DFT results

[DFT-r2SCAN] W-site Al at the symmetric tilt grain boundary with (114) boundary plane and [1-10] tilt axis in C11b WSi2, solute on the W site 2.5 Å away from the interface plane, boundary area of 0.82 nm² per solute atom (remark: not checked against measurements): ΔE_seg from a substitutional site in bulk WSi2 (negative = attractive) = -1.08 eV